orthorhombic ordered Ta0.5Nb0.5W3(100) [Imm2], 7.9-Å-thick slab by r2SCAN meta-GGA -> surface energy 4.04 J/m2